Computed values

the (100) Rb2S3 surface (space group Cmc21, #36) (d_slab = 7.4 Å) was studied in PBEsol, where its nearest-neighbor distance averaged over all atoms equals 2.539 Å, its film thickness t from the outermost nuclear positions equals 6.751 Å and its minimum interatomic distance equals 2.065 Å.

Within PBE+D3(BJ), a free-standing 2D crystal of Mo2WNbS8 (space group Pm, #6) (1L nanosheet) is found to have a nearest-neighbor distance averaged over all atoms of 2.408 Å, a vertical height h between the lowest and highest atoms of 3.145 Å, a cell parameter a of 3.209 Å and a b lattice parameter of 11.11 Å.

Within r2SCAN+D3(BJ), a free-standing 2D crystal of HfTe5 (space group Cmcm, #63) (1L nanosheet) is found to have a nearest-neighbor distance averaged over all atoms of 2.884 Å, a vertical height h between the lowest and highest atoms of 5.328 Å, a cell parameter a of 4.011 Å and a b lattice parameter of 13.71 Å.

Within PBEsol, the (11-20) surface of theta-TaN (space group P-6m2) (5.9 Å film) is found to have a nearest-neighbor distance averaged over all atoms of 2.101 Å, a film thickness t from the outermost nuclear positions of 4.178 Å and a minimum interatomic distance of 2.044 Å.

Within PBE, the (010) MoIrO5 surface (space group Amm2, #38) (d_slab = 9.8 Å) is found to have a nearest-neighbor distance averaged over all atoms of 1.881 Å, a film thickness t from the outermost nuclear positions of 8.821 Å and a minimum interatomic distance of 1.771 Å.

the (11-20) GaAuTe2 surface (space group R3m, #160) (d_slab = 6.7 Å) was studied in PBEsol, where its nearest-neighbor distance averaged over all atoms equals 2.607 Å, its film thickness t from the outermost nuclear positions equals 5.215 Å and its minimum interatomic distance equals 2.551 Å.

Within PBE+D3(BJ), a free-standing 2D crystal of InTe (space group P63/mmc, #194) (N = 3 layers) is found to have a nearest-neighbor distance averaged over all atoms of 2.815 Å, a vertical height h between the lowest and highest atoms of 23.11 Å and an average layer-to-layer distance of 8.761 Å.

Within PBEsol, the (11-20) wurtzite AlAs surface (d_slab = 6.0 Å) is found to have a nearest-neighbor distance averaged over all atoms of 2.435 Å, a film thickness t from the outermost nuclear positions of 4.443 Å and a minimum interatomic distance of 2.411 Å.